Computed values

Compound; Symmetry; System; Method; Remark; Result
Cu2In5; I4/mmm; at 8 GPa; vdW-DF-cx; -; density of states within about 0.2 eV of the Fermi level 0.370 states/eV per atom
NbVN2; Pmm2; -; AM05; -; density of states within about 0.2 eV of the Fermi level 0.137 states/eV per atom
Sb; Im-3m; -; PBE; -; density of states within about 0.2 eV of the Fermi level 0.639 states/eV per atom
SbGa4As5; Cm; -; PBEsol; -; density of states within about 0.2 eV of the Fermi level 0.115 states/eV per atom
VTaNbC3; I4mm; -; LAK; -; density of states within about 0.2 eV of the Fermi level 0.397 states/eV per atom
WMoS6; P4/mmm; -; LAK; doubtful; density of states within about 0.2 eV of the Fermi level 0.615 states/eV per atom
Si2CGe; R3m; -0.5% biaxial strain in the (0001) plane; LDA; -; density of states within about 0.2 eV of the Fermi level 0.198 states/eV per atom
CuAl7; C2/m; -; LDA; -; density of states within about 0.2 eV of the Fermi level 0.373 states/eV per atom
FeCoSeTe; Pmm2; -1.5% biaxial strain in the (001) plane; rev-vdW-DF2; -; "density of states within about 0.2 eV of the Fermi level 0.614 states/eV per atom; mean Fermi velocity 2.982 10⁵ m/s; energy relative to the unstrained cell 4.374 meV/atom; mean in-plane stress, positive in tension -2.227 GPa"
Pt2NiCuAl5; P3m1; +1.5% uniaxial strain along [0001]; revTPSS; -; "density of states within about 0.2 eV of the Fermi level 0.448 states/eV per atom; uniaxial stress, positive in tension 1.324 GPa"
SnV3Ge4; P-43m; on the lattice of SnSi3Ge4; PBE+rVV10L; -; "density of states within about 0.2 eV of the Fermi level 1.014 states/eV per atom; spin polarisation near the Fermi level 86.47 %; largest spin moment on one atom 0.986 μB"
Pb3Hg2Te5; C2/m; +2.4% biaxial strain in the (100) plane, other dimensions held; r2SCAN; -; density of states within about 0.2 eV of the Fermi level 0.225 states/eV per atom